Simulation summary

D03-ordered AlFe3 by r2SCAN → density 6.67 g/cm³, energy above competing phases 46 meV/atom, cohesive energy 4.54 eV/atom, states at Fermi level 1.13 per eV per atom [experiment: density 6750 kg/m³ (DO_3)]
orthorhombic TaGe (Cmcm, no. 63) by r2SCAN → density 12.59 g/cm³, cohesive energy 5.97 eV/atom, states at Fermi level 0.55 per eV per atom
rhombohedral Ir9Mn3B4 (R3m, no. 160) by r2SCAN → density 16.18 g/cm³, energy above competing phases 28 meV/atom, cohesive energy 6.47 eV/atom, states at Fermi level 0.41 per eV per atom
tetragonal Pd5IrMn2 (P4/mmm, no. 123) by r2SCAN → density 11.82 g/cm³, energy above competing phases 79 meV/atom, cohesive energy 4.53 eV/atom, states at Fermi level 0.85 per eV per atom
AgMgZnInTe4 (I-4) by r2SCAN+rVV10 → density 5.34 g/cm³, energy above competing phases 10 meV/atom, cohesive energy 2.96 eV/atom
Ge3Se7 (C2221) by r2SCAN+rVV10 → density 4.63 g/cm³, energy above competing phases 16 meV/atom, cohesive energy 3.36 eV/atom [experiment: Ge0.30Se0.70 (alloy, amorphous): density 4.34 g/cm³]
orthorhombic ordered Sr0.5Ca0.5TiO3 (Cmcm, no. 63) by r2SCAN → density 4.59 g/cm³, energy above competing phases 15 meV/atom, cohesive energy 6.46 eV/atom
trigonal GaNiTe2 (P3m1, no. 156) by r2SCAN+rVV10 → density 6.70 g/cm³, energy above competing phases 54 meV/atom, cohesive energy 3.52 eV/atom, states at Fermi level 0.34 per eV per atom
tetragonal Fe2AcGe2 (I4/mmm, no. 139) by r2SCAN → density 8.20 g/cm³, energy above competing phases 74 meV/atom, cohesive energy 4.49 eV/atom, states at Fermi level 0.53 per eV per atom
monoclinic MnCoZn2O4 (Pm, no. 6) by r2SCAN+U → density 5.24 g/cm³, energy above competing phases 18 meV/atom
monoclinic Nb2N3 (P2_1/c, no. 14), non-spin-polarized by r2SCAN → density 7.57 g/cm³, cohesive energy 6.57 eV/atom, states at Fermi level 0.137 per eV per atom
Cr2NbO6 (P42/mnm) by r2SCAN+U → density 5.21 g/cm³, energy above competing phases 23 meV/atom, states at Fermi level 0.21 per eV per atom
hexagonal Co6Si2B (P-62m, no. 189) by r2SCAN → density 7.73 g/cm³, energy above competing phases 45 meV/atom, cohesive energy 5.09 eV/atom, states at Fermi level 0.48 per eV per atom
monoclinic YBa3N3 (C2/m, no. 12) by r2SCAN → density 4.52 g/cm³, energy above competing phases 115 meV/atom, cohesive energy 4.41 eV/atom, states at Fermi level 0.42 per eV per atom
trigonal SnCuW2 (P3, no. 143) by r2SCAN → density 11.97 g/cm³, energy above competing phases 70 meV/atom, cohesive energy 5.70 eV/atom, states at Fermi level 0.34 per eV per atom
rhombohedral Rh2CoLiF12 (R-3, no. 148) by r2SCAN+U+rVV10 → density 4.49 g/cm³, energy above competing phases 4 meV/atom, states at Fermi level 0.44 per eV per atom
LaFe3O6 (C2) by r2SCAN → density 5.48 g/cm³, energy above competing phases 121 meV/atom, cohesive energy 5.61 eV/atom
triclinic Ga2MoB (P-1, no. 2) by r2SCAN → density 7.01 g/cm³, energy above competing phases 29 meV/atom, cohesive energy 4.62 eV/atom, states at Fermi level 0.25 per eV per atom
triclinic TiGa5O4 (P-1, no. 2) by r2SCAN → density 5.06 g/cm³, energy above competing phases 64 meV/atom, cohesive energy 4.67 eV/atom, states at Fermi level 0.06 per eV per atom
monoclinic AuFeSi2 (P2/c, no. 13) by r2SCAN → density 9.38 g/cm³, energy above competing phases 72 meV/atom, cohesive energy 4.50 eV/atom, states at Fermi level 0.22 per eV per atom
rhombohedral MoSc3N5 (R-3m, no. 166) by r2SCAN → density 4.30 g/cm³, energy above competing phases 194 meV/atom, cohesive energy 6.04 eV/atom
monoclinic Cu3Ni3Te (C2/m, no. 12) by r2SCAN → density 8.42 g/cm³, energy above competing phases 26 meV/atom, cohesive energy 4.02 eV/atom, states at Fermi level 0.66 per eV per atom
orthorhombic V2Cs2Te2S (Cmmm, no. 65) by r2SCAN+rVV10 → density 5.04 g/cm³, energy above competing phases 86 meV/atom, cohesive energy 3.79 eV/atom
GaMoTe2 (P-1) by r2SCAN+rVV10 → density 7.08 g/cm³, energy above competing phases 240 meV/atom, cohesive energy 3.61 eV/atom, states at Fermi level 0.27 per eV per atom